* reaction RuH2F(g) + e⁻ → RuH2⁺(g, rearranged) + F⁻(g) + e⁻: B2GP-PLYP-D3(BJ)//ωB97X-D3(BJ) (remark: not checked against measurements; a species has a lower, rearranged form) thermochemical threshold E_th(0 K) 8.09 eV
* the gas-phase ion-pair formation e⁻ + EtCp → C5H4⁻ (SMILES [C]1C=CC=C1) + C2H5⁺ + e⁻, parent molecule: ethylcyclopentadienyl radical: r2SCAN-D4//ωB97X-D3(BJ) (remark: not checked against measurements) thermochemical threshold E_th(0 K) 10.73 eV
* Cl atom elimination from ScCl2(SH) upon gas-phase electron capture to leave the ScCl(SH)⁻ anion: r2SCAN-D4//ωB97X-D3(BJ) (remark: not checked against measurements) thermochemical threshold E_th(0 K) 3.95 eV
* electron-attachment-induced cleavage of vapor-phase SOCl into neutral SO and the atomic chlorine anion: B2GP-PLYP-D3(BJ)//ωB97X-D3(BJ) (remark: not checked against measurements) thermochemical threshold E_th(0 K) -1.30 eV
* gas-phase dissociative electron attachment e⁻ + GeMe3(OSiMe3) → GeMe3 + OSiMe3⁻: r2SCAN-D4//ωB97X-D3(BJ) (remark: not checked against measurements) thermochemical threshold E_th(0 K) 1.77 eV
* gas-phase dissociative electron attachment e⁻ + SnHMe → SnMe + H⁻: r2SCAN-D4//ωB97X-D3(BJ) (remark: not checked against measurements) thermochemical threshold E_th(0 K) 1.85 eV
* the gas-phase dissociative ionization e⁻ + SnCl2(OMe) → SnCl(OMe) + Cl⁺ + 2 e⁻: r2SCAN-D4//ωB97X-D3(BJ) (remark: not checked against measurements) thermochemical threshold E_th(0 K) 15.02 eV
* gas-phase dissociative ionization e⁻ + BCl2(OEt) → BCl(OEt) + Cl⁺ + 2 e⁻: B2GP-PLYP-D3(BJ)//ωB97X-D3(BJ) (remark: not checked against measurements) thermochemical threshold E_th(0 K) 17.96 eV